Calculated properties

Within EAM (force field), ZrTi<sub>4</sub> (space group #87) is found to have an elastic stiffness constant C<sub>44</sub> of 54.95 GPa, a Voigt-Reuss-Hill Poisson ratio ν<sub>VRH</sub> of 0.357, an isotropic aggregate V<sub>P</sub> of 5.295 km s⁻¹, a transverse elastic wave velocity in the polycrystal of 2.499 km s⁻¹ and a Debye temperature from elastic constants of 314.9 K. ZnHg<sub>3</sub>S<sub>4</sub> (space group #186) was studied in MACE-MPA-0 (machine-learned potential), where its elastic stiffness constant C<sub>44</sub> equals 14.90 GPa, its Γ-point frequency of the computational cell's topmost phonon branch equals 280.0 cm-1, its formation energy referenced to the P63mc phases of ZnS and HgS equals 8.873 meV/atom, its Voigt-Reuss-Hill Poisson ratio ν<sub>VRH</sub> equals 0.349, its isotropic aggregate V<sub>P</sub> equals 3.366 km s⁻¹ and its transverse elastic wave velocity in the polycrystal equals 1.620 km s⁻¹. Within PET-OMat-S (machine-learned potential), PtNi<sub>2</sub>Cu<sub>3</sub>Al<sub>6</sub> (space group #107) is found to have an elastic stiffness constant C<sub>44</sub> of 89.13 GPa and a Voigt-Reuss-Hill Poisson ratio ν<sub>VRH</sub> of 0.363. ScRuNiSi<sub>2</sub> (space group #119) was studied in SevenNet-0 (machine-learned potential), where its elastic stiffness constant C<sub>44</sub> equals 31.60 GPa, its Voigt-Reuss-Hill Poisson ratio ν<sub>VRH</sub> equals 0.389, its isotropic aggregate V<sub>P</sub> equals 5.832 km s⁻¹, its transverse elastic wave velocity in the polycrystal equals 2.485 km s⁻¹ and its Debye temperature from elastic constants equals 339.4 K. Within PET-OMAD-S (machine-learned potential), Mg<sub>2</sub>YPd<sub>4</sub>Al (space group #166) is found to have an elastic stiffness constant C<sub>44</sub> of 25.97 GPa, a Voigt-Reuss-Hill Poisson ratio ν<sub>VRH</sub> of 0.366, an isotropic aggregate V<sub>P</sub> of 4.368 km s⁻¹, a transverse elastic wave velocity in the polycrystal of 2.009 km s⁻¹ and a Debye temperature from elastic constants of 264.1 K. Within SevenNet-l3i5 (machine-learned potential), VHfTaC<sub>3</sub> (space group #107) is found to have an elastic stiffness constant C<sub>44</sub> of 124.6 GPa, a Voigt-Reuss-Hill Poisson ratio ν<sub>VRH</sub> of 0.256, an isotropic aggregate V<sub>P</sub> of 6.796 km s⁻¹, a transverse elastic wave velocity in the polycrystal of 3.893 km s⁻¹ and a Debye temperature from elastic constants of 577.5 K. MoPd<sub>8</sub> (space group #139) was studied in MEAM (force field), where its elastic stiffness constant C<sub>44</sub> equals 80.81 GPa, its Voigt-Reuss-Hill Poisson ratio ν<sub>VRH</sub> equals 0.378, its isotropic aggregate V<sub>P</sub> equals 4.895 km s⁻¹, its transverse elastic wave velocity in the polycrystal equals 2.170 km s⁻¹ and its Debye temperature from elastic constants equals 297.4 K. Within PET-OMat-S (machine-learned potential), Mg<sub>4</sub>IrPtSi<sub>2</sub> (space group #187) is found to have an elastic stiffness constant C<sub>44</sub> of 65.51 GPa, a Voigt-Reuss-Hill Poisson ratio ν<sub>VRH</sub> of 0.223, an isotropic aggregate V<sub>P</sub> of 5.380 km s⁻¹, a transverse elastic wave velocity in the polycrystal of 3.213 km s⁻¹ and a Debye temperature from elastic constants of 411.3 K. Within PET-OMat-S (machine-learned potential), Ag<sub>2</sub>CuSnS<sub>4</sub> (space group #82) is found to have an elastic stiffness constant C<sub>44</sub> of 20.67 GPa and a Voigt-Reuss-Hill Poisson ratio ν<sub>VRH</sub> of 0.382. Within PET-MAD-S 1.6+D3(BJ) (machine-learned potential), Cs<sub>2</sub>SnCl<sub>6</sub> (space group #164) is found to have an elastic stiffness constant C<sub>44</sub> of 3.64 GPa, a Voigt-Reuss-Hill Poisson ratio ν<sub>VRH</sub> of 0.294, an isotropic aggregate V<sub>P</sub> of 2.571 km s⁻¹, a transverse elastic wave velocity in the polycrystal of 1.389 km s⁻¹ and a Debye temperature from elastic constants of 148.0 K. Within r2SCAN, BaCaP<sub>2</sub> (space group #187) is found to have an elastic stiffness constant C<sub>44</sub> of 28.65 GPa, a Voigt-Reuss-Hill Poisson ratio ν<sub>VRH</sub> of 0.249, an isotropic aggregate V<sub>P</sub> of 4.972 km s⁻¹, a transverse elastic wave velocity in the polycrystal of 2.873 km s⁻¹ and a Debye temperature from elastic constants of 308.6 K. CaZrIr<sub>2</sub> (space group #123) was studied in PET-OMAD-S (machine-learned potential), where its elastic stiffness constant C<sub>44</sub> equals 61.64 GPa, its Voigt-Reuss-Hill Poisson ratio ν<sub>VRH</sub> equals 0.310, its isotropic aggregate V<sub>P</sub> equals 4.128 km s⁻¹, its transverse elastic wave velocity in the polycrystal equals 2.166 km s⁻¹ and its Debye temperature from elastic constants equals 273.6 K. LiNbO3-type ZnGeO<sub>3</sub> (space group #161) was studied in PBEsol, where its elastic stiffness constant C<sub>44</sub> equals 98.73 GPa, its Voigt-Reuss-Hill Poisson ratio ν<sub>VRH</sub> equals 0.285, its isotropic aggregate V<sub>P</sub> equals 7.487 km s⁻¹, its transverse elastic wave velocity in the polycrystal equals 4.104 km s⁻¹ and its Debye temperature from elastic constants equals 641.1 K. LaPd<sub>6</sub>Te<sub>2</sub> (space group #107) was studied in PET-MAD-S 1.6 (machine-learned potential), where its elastic stiffness constant C<sub>44</sub> equals 18.64 GPa, its Voigt-Reuss-Hill Poisson ratio ν<sub>VRH</sub> equals 0.389, its isotropic aggregate V<sub>P</sub> equals 3.491 km s⁻¹, its transverse elastic wave velocity in the polycrystal equals 1.486 km s⁻¹ and its Debye temperature from elastic constants equals 182.8 K. Within MEAM (force field), MnFe<sub>3</sub> (space group #139) is found to have an elastic stiffness constant C<sub>44</sub> of 69.25 GPa, a Voigt-Reuss-Hill Poisson ratio ν<sub>VRH</sub> of 0.370, an isotropic aggregate V<sub>P</sub> of 5.258 km s⁻¹, a transverse elastic wave velocity in the polycrystal of 2.386 km s⁻¹ and a Debye temperature from elastic constants of 350.5 K. Within PBEsol, Cd<sub>2</sub>Zn<sub>2</sub>S<sub>3</sub>Te (space group #160) is found to have an elastic stiffness constant C<sub>44</sub> of 12.92 GPa, a Voigt-Reuss-Hill Poisson ratio ν<sub>VRH</sub> of 0.359, an isotropic aggregate V<sub>P</sub> of 4.058 km s⁻¹, a transverse elastic wave velocity in the polycrystal of 1.903 km s⁻¹ and a Debye temperature from elastic constants of 221.5 K. Co3Pd (space group I4/mmm) was studied in PET-OMat-S (machine-learned potential), where its elastic stiffness constant C<sub>44</sub> equals 105.8 GPa and its Voigt-Reuss-Hill Poisson ratio ν<sub>VRH</sub> equals 0.289. Within r2SCAN, wurtzite SiGe is found to have an elastic stiffness constant C<sub>44</sub> of 50.81 GPa, a Voigt-Reuss-Hill Poisson ratio ν<sub>VRH</sub> of 0.198, an isotropic aggregate V<sub>P</sub> of 6.567 km s⁻¹, a transverse elastic wave velocity in the polycrystal of 4.030 km s⁻¹ and a Debye temperature from elastic constants of 477.8 K. Within PET-OMAD-S (machine-learned potential), KSrBi (space group P4/nmm) is found to have an elastic stiffness constant C<sub>44</sub> of 3.64 GPa, a Voigt-Reuss-Hill Poisson ratio ν<sub>VRH</sub> of 0.316, an isotropic aggregate V<sub>P</sub> of 2.278 km s⁻¹, a transverse elastic wave velocity in the polycrystal of 1.181 km s⁻¹ and a Debye temperature from elastic constants of 110.9 K. Within PET-OMAD-S (machine-learned potential), Ge<sub>7</sub>Si<sub>6</sub>C<sub>3</sub> (space group #160) is found to have an elastic stiffness constant C<sub>44</sub> of 44.82 GPa, a Voigt-Reuss-Hill Poisson ratio ν<sub>VRH</sub> of 0.277 and a Vickers hardness (empirical model) of 7.700 GPa. Within PET-MAD-S 1.6 (machine-learned potential), Au4Ag (space group I4/m) is found to have an elastic stiffness constant C<sub>44</sub> of 29.65 GPa and a Voigt-Reuss-Hill Poisson ratio ν<sub>VRH</sub> of 0.403. PtNiAgAl<sub>3</sub> (space group #156) was studied in PET-OMat-S (machine-learned potential), where its elastic stiffness constant C<sub>44</sub> equals 54.05 GPa, its Voigt-Reuss-Hill Poisson ratio ν<sub>VRH</sub> equals 0.346, its isotropic aggregate V<sub>P</sub> equals 4.617 km s⁻¹, its transverse elastic wave velocity in the polycrystal equals 2.242 km s⁻¹ and its Debye temperature from elastic constants equals 305.0 K. Within MACE-MPA-0+D3(BJ) (machine-learned potential), YScCu<sub>2</sub>O<sub>4</sub> (space group #164) is found to have an elastic stiffness constant C<sub>44</sub> of 11.55 GPa, a Voigt-Reuss-Hill Poisson ratio ν<sub>VRH</sub> of 0.381, an isotropic aggregate V<sub>P</sub> of 5.935 km s⁻¹, a transverse elastic wave velocity in the polycrystal of 2.606 km s⁻¹ and a Debye temperature from elastic constants of 362.3 K. TaPt (space group #129) was studied in EAM (force field) (remark: doubtful: it relaxed to a cell whose proportions differ from the given one's by over 8%), where its elastic stiffness constant C<sub>44</sub> equals 78.20 GPa and its Voigt-Reuss-Hill Poisson ratio ν<sub>VRH</sub> equals 0.391. Within PBEsol, HfPdCuGa (space group F-43m) is found to have an elastic stiffness constant C<sub>44</sub> of 50.89 GPa and a Voigt-Reuss-Hill Poisson ratio ν<sub>VRH</sub> of 0.431. Within PET-MAD-S 1.6 (machine-learned potential), Y2ZnGa3 (space group P3m1) is found to have an elastic stiffness constant C<sub>44</sub> of 65.37 GPa, a Voigt-Reuss-Hill Poisson ratio ν<sub>VRH</sub> of 0.229, an isotropic aggregate V<sub>P</sub> of 4.620 km s⁻¹, a transverse elastic wave velocity in the polycrystal of 2.740 km s⁻¹ and a Debye temperature from elastic constants of 331.8 K. MgAuZn<sub>2</sub> (space group #119) was studied in PET-MAD-S 1.6 (machine-learned potential), where its elastic stiffness constant C<sub>44</sub> equals 31.14 GPa, its Voigt-Reuss-Hill Poisson ratio ν<sub>VRH</sub> equals 0.390, its isotropic aggregate V<sub>P</sub> equals 3.464 km s⁻¹, its transverse elastic wave velocity in the polycrystal equals 1.470 km s⁻¹ and its Debye temperature from elastic constants equals 196.6 K. Within PET-OMAD-S (machine-learned potential), Zr<sub>2</sub>Pd<sub>2</sub>InBi (space group #122) is found to have an elastic stiffness constant C<sub>44</sub> of 50.88 GPa, a Γ-point frequency of the computational cell's topmost phonon branch of 201.2 cm-1, a Voigt-Reuss-Hill Poisson ratio ν<sub>VRH</sub> of 0.310, an isotropic aggregate V<sub>P</sub> of 4.370 km s⁻¹, a transverse elastic wave velocity in the polycrystal of 2.291 km s⁻¹ and a Debye temperature from elastic constants of 274.3 K. Within PET-OMAD-S (machine-learned potential), InAl<sub>2</sub>BAs<sub>4</sub> (space group #160) is found to have an elastic stiffness constant C<sub>44</sub> of 30.19 GPa, a Voigt-Reuss-Hill Poisson ratio ν<sub>VRH</sub> of 0.291, a Vickers hardness (empirical model) of 5.123 GPa, an isotropic aggregate V<sub>P</sub> of 5.025 km s⁻¹, a transverse elastic wave velocity in the polycrystal of 2.728 km s⁻¹ and a Debye temperature from elastic constants of 324.3 K. Within MEAM (force field), Fe<sub>5</sub>CoNi<sub>4</sub> (space group #83) (remark: doubtful: it relaxed to a cell whose proportions differ from the given one's by over 8%) is found to have an elastic stiffness constant C<sub>44</sub> of 86.62 GPa, a Voigt-Reuss-Hill Poisson ratio ν<sub>VRH</sub> of 0.336, an isotropic aggregate V<sub>P</sub> of 5.809 km s⁻¹, a transverse elastic wave velocity in the polycrystal of 2.889 km s⁻¹ and a Debye temperature from elastic constants of 428.2 K. Within SevenNet-0 (machine-learned potential), Hf2CN4 (space group P-3m1) is found to have an elastic stiffness constant C<sub>44</sub> of 12.67 GPa, a Voigt-Reuss-Hill Poisson ratio ν<sub>VRH</sub> of 0.406, an isotropic aggregate V<sub>P</sub> of 4.968 km s⁻¹, a transverse elastic wave velocity in the polycrystal of 1.974 km s⁻¹ and a Debye temperature from elastic constants of 288.7 K. Within PET-OMat-S (machine-learned potential), HfPdNi (space group #107) is found to have an elastic stiffness constant C<sub>44</sub> of 51.69 GPa and a Voigt-Reuss-Hill Poisson ratio ν<sub>VRH</sub> of 0.365.